First-principles data

Task: estimate the DFT (r2SCAN) result for the (10$\bar{1}$2) hexagonal dinickel germanide surface in P6$_{3}$/mmc (no spin).
Answer: work function 4.8 eV

Task: estimate the r²SCAN+rVV10 result for rhombohedral Au1 In1 O2 in R$\bar{3}$m (remark: with spin-orbit coupling).
Answer: energy above competing phases 54 meV/atom

Q: What does r²SCAN+rVV10 give for Sr7Al2Se9 in P312?
A: The density is 4.12 g/cm³, the energy above competing phases is 85 meV/atom and the cohesive energy is 4.49 eV/atom.

Task: estimate the DFT (r2SCAN) result for orthorhombic Al1 B11 C3 N10 in Aem2.
Answer: volume 11 Å³ per atom

Task: estimate the DFT (r2SCAN) result for triclinic Ag16 Al7 B8 Fe1 O32 in P1.
Answer: shear modulus 45 GPa and Young's modulus 122 GPa

Q: What does hybrid DFT (HSE06) give for triclinic Ge2 Li3 S8 Y7 in P1?
A: The calculated least direct gap is 0.68 eV and the calculated band gap with spin-orbit coupling is 0.67 eV.

Q: What does r²SCAN+rVV10 give for Bi2Nb4O13 in Cmc21?
A: The volume is 12 Å³ per atom.

Task: estimate the the study of a defect (r²SCAN, against HSE06's band edges) result for the $\mathrm{H_{i}}$ defect in trigonal Cu2 Sc1 Se4 Y1 in P3m1.
Answer: defect's formation energy in mid-gap, under the growth that favours it 1.77 eV

Q: What does DFT (r2SCAN) give for triclinic Ag7 F32 Mn1 O8 Ti1 V7 in P1?
A: The density is 4.46 g/cm³, the energy above competing phases is 22 meV/atom and the cohesive energy is 4.54 eV/atom.

Q: What does DFT (r2SCAN) give for monoclinic cerium niobate in C2/c (remark: the magnetic order is undecided)?
A: The magnetic moment is 0.2 μB per atom.

Q: What does vdW-DF-cx give for rhombohedral Bi3 Cu2 I2 in R$\bar{3}$m?
A: The volume is 31 Å³ per atom.

Task: estimate the hybrid DFT (HSE06) result for rhombohedral Ac1 In1 O3 in R3c.
Answer: calculated band gap 4.0 eV

Q: What does DFT (r2SCAN) give for the (021) orthorhombic Mo1 Se3 Te1 W1 surface in Pmn2$_{1}$ (remark: may be polar)?
A: The surface energy is 0.8 J/m².

Task: estimate the r²SCAN+U result for monoclinic Fe1 Li3 Ni1 O8 Sc3 in C2.
Answer: volume 10 Å³ per atom

Q: What does DFT-PBEsol give for rhombohedral K1 N5 Zr4 in R$\bar{3}$m?
A: The density is 6.03 g/cm³, the energy above competing phases is -8 meV/atom and the states at Fermi level is 0.17 per eV per atom.

Q: What does DFT (r2SCAN) give for the (001) tetragonal Cu2 Hf1 surface in I4/mmm?
A: The work function is 4.8 eV.

Q: What does DFT (r2SCAN) give for orthorhombic Pt1 Ta1 in Pmma?
A: The bulk modulus is 263 GPa.

Task: estimate the r²SCAN+rVV10 result for Cs2NaAs in Cmcm.
Answer: bulk modulus 13 GPa

Task: estimate the DFT-PBEsol result for SnSiO4 in Cmcm.
Answer: bulk modulus 107 GPa

Q: What does r²SCAN+U give for triclinic F8 Fe7 In1 Mg4 O32 S8 in P$\bar{1}$?
A: The volume is 12 Å³ per atom.

Task: estimate the DFT (r2SCAN) result for rhombohedral Hf7 N24 Ta9 in R$\bar{3}$.
Answer: density 11.06 g/cm³, cohesive energy 7.31 eV/atom and states at Fermi level 0.129 per eV per atom

Task: estimate the DFT (r2SCAN) result for trigonal silicon carbide in P$\bar{3}$m1.
Answer: density 3.15 g/cm³, energy above competing phases 134 meV/atom and cohesive energy 6.31 eV/atom
Measurements on SiC (phase not stated) find a density of 3.2 g/cm³ (fiber) and a cohesive energy of 6.15 eV per atom.

Task: estimate the DFT (r2SCAN) result for tetragonal Al12 Ca1 Co10 Li6 Na1 in P4mm.
Answer: bulk modulus 45 GPa

Q: What does DFT (r2SCAN) give for Zr2MoC3 in P63/mmc?
A: The formation energy is -0.7 eV per atom.